{"compound": "KTl3Cl4", "space_group": "Cmmm", "method": "r²SCAN+rVV10", "mean electron effective mass [m_e]": 0.41}
{"compound": "monoclinic LuMnF5", "space_group": "#15", "method": "r²SCAN+U", "mean electron effective mass [m_e]": 0.60}
{"compound": "SrPtNpO6", "space_group": "P-31c", "method": "r2SCAN meta-GGA", "mean electron effective mass [m_e]": 6.70}
{"compound": "orthorhombic Sr3Te2Se", "space_group": "#71", "method": "r²SCAN+rVV10", "mean electron effective mass [m_e]": 0.38}